## rhombohedral Ca2IrAl (R3m), 193Ir Mössbauer spectrum
r²SCAN+rVV10 results
Ir Mössbauer isomer shift with respect to iridium metal: 1.79 mm/s

## triclinic IrV2S6 (P-1), 193Ir Mössbauer spectrum
r²SCAN+rVV10 results
Ir Mössbauer isomer shift with respect to iridium metal: -0.44 mm/s

## Zr3NiIr2Zn3 (P-62m), 193Ir Mössbauer spectrum
r²SCAN results
Ir Mössbauer isomer shift with respect to iridium metal: 2.14 mm/s

## hexagonal SrIr3B2 (P6/mmm), 193Ir Mössbauer spectrum
r²SCAN results
Ir Mössbauer isomer shift with respect to iridium metal: -0.18 mm/s

## rhombohedral SrIrInSn (R3m), 193Ir Mössbauer spectrum
r²SCAN results
Ir Mössbauer isomer shift with respect to iridium metal: -0.07 mm/s

## orthorhombic Zr4IrN2 (Cmcm), 193Ir Mössbauer spectrum
r²SCAN results
Ir Mössbauer isomer shift with respect to iridium metal: 2.37 mm/s

## tetragonal BaIrAsF (P4/nmm), 193Ir Mössbauer spectrum
r²SCAN results
Ir Mössbauer isomer shift with respect to iridium metal: -0.94 mm/s

## monoclinic SrIrCl6 (C2/c), 193Ir Mössbauer spectrum
r²SCAN+rVV10 results
Ir Mössbauer isomer shift with respect to iridium metal: -1.11 mm/s

## IrAsO4 (I41md), 193Ir Mössbauer spectrum
r²SCAN results
Ir Mössbauer isomer shift with respect to iridium metal: -1.79 mm/s

## monoclinic Sc2IrSi (P21/m), 193Ir Mössbauer spectrum
r²SCAN results
Ir Mössbauer isomer shift with respect to iridium metal: 1.40 mm/s

## Ti2Mn2RhIrAl2 (P-4m2), 193Ir Mössbauer spectrum
r²SCAN results
Ir Mössbauer isomer shift with respect to iridium metal: 1.27 mm/s

## Y2Ir3Ge (R-3m), 193Ir Mössbauer spectrum
r²SCAN results
Ir Mössbauer isomer shift with respect to iridium metal: 0.36 mm/s

## hexagonal MgIrAs (P-62m), 193Ir Mössbauer spectrum
r²SCAN results
Ir Mössbauer isomer shift with respect to iridium metal: -0.79 mm/s

## hexagonal Zr3RhIrIn3 (P-6), 193Ir Mössbauer spectrum
r²SCAN results
Ir Mössbauer isomer shift with respect to iridium metal: 1.75 mm/s

## cubic ScRhIrIn (F-43m), 193Ir Mössbauer spectrum
r²SCAN results
Ir Mössbauer isomer shift with respect to iridium metal: -0.44 mm/s
Ir quadrupole splitting: 0.00 mm/s

## trigonal Hf3Rh2Ir (P-3m1), 193Ir Mössbauer spectrum
r²SCAN results
Ir Mössbauer isomer shift with respect to iridium metal: 2.17 mm/s